compound  symmetry  functional  remark  heat of formation [eV/atom]
rubidium sodium oxide (RbNaO)  P4/nmm, tetragonal  MACE-MPA-0 (machine-learned potential)  -  -0.9
Al3B3N4P2  P3m1, trigonal  revTPSS  doubtful: it includes the strain energy of another functional's geometry  -0.1